When CaCu5-type lanthanum pentanickel in P6/mmm (sheared by +1.12% between the [0001] and [11-20] axes) is calculated with PBEsol, the density of states within about 0.2 eV of the Fermi level is 1.065 states/eV per atom, the spin polarisation near the Fermi level is -21.32 %, the largest spin moment on one atom is 0.306 μB, the energy relative to the unstrained cell is 0.378 meV/atom and the shear stress is 0.790 GPa.
When La<sub>2</sub>GaTe in Cmcm is calculated with r²SCAN+D4, the density of states within about 0.2 eV of the Fermi level is 0.659 states/eV per atom.
We ran AM05 on TaNi<sub>2</sub>Al<sub>5</sub> in I4/mmm and found that its density of states within about 0.2 eV of the Fermi level is 0.288 states/eV per atom.
We ran LDA on YCo<sub>2</sub>Sb<sub>2</sub> in I4/mmm and found that its density of states within about 0.2 eV of the Fermi level is 0.675 states/eV per atom, its spin polarisation near the Fermi level is -29.48 %, its shear modulus (Hill average) is 41.26 GPa, its Young's modulus (Hill average) is 111.3 GPa, its elastic constant C11 is 165.5 GPa and its elastic constant C12 is 90.93 GPa.
We ran rVV10 on 3R-tantalum carbosulfide (under biaxial strain of +2% in the (0001) plane) and found that its density of states within about 0.2 eV of the Fermi level is 0.295 states/eV per atom, its energy relative to the unstrained cell is 12.27 meV/atom and its mean in-plane stress, positive in tension is 5.905 GPa.
When Ti<sub>2</sub>IrPtNi<sub>2</sub>Tl<sub>2</sub> in P-4m2 is calculated with SOGGA, the density of states within about 0.2 eV of the Fermi level is 0.896 states/eV per atom.
When CaLaAl<sub>4</sub> in F-43m is calculated with PBEsol+D3(BJ), the density of states within about 0.2 eV of the Fermi level is 0.658 states/eV per atom.
We ran PBEsol on Hf2PdNi3Al2 in P3m1 and found that its density of states within about 0.2 eV of the Fermi level is 0.601 states/eV per atom.
When ZrPt<sub>2</sub>Cu in I4/mmm is calculated with MS0, the density of states within about 0.2 eV of the Fermi level is 0.376 states/eV per atom and the mean Fermi velocity is 5.877 10⁵ m/s.
When AlGa<sub>3</sub>AsSb<sub>3</sub> in P3m1 (under biaxial strain of +2% in the (0001) plane) is calculated with optB88-vdW, the density of states within about 0.2 eV of the Fermi level is 0.043 states/eV per atom.
When SrPt3B in P4mm (on the lattice of CaPt3B) is calculated with PBEsol, the density of states within about 0.2 eV of the Fermi level is 0.342 states/eV per atom, the shear modulus (Hill average) is 56.87 GPa, the Young's modulus (Hill average) is 156.4 GPa, the elastic constant C11 is 279.1 GPa, the elastic constant C12 is 176.3 GPa and the elastic constant C13 is 170.2 GPa.
We ran r²SCAN on HfTi<sub>3</sub>CrC<sub>5</sub> in R3m ((0001) in-plane biaxial strain of -2.25%, no out-of-plane cell relaxation) and found that its density of states within about 0.2 eV of the Fermi level is 0.257 states/eV per atom, its energy relative to the unstrained cell is 22.50 meV/atom and its mean in-plane stress, positive in tension is -16.21 GPa.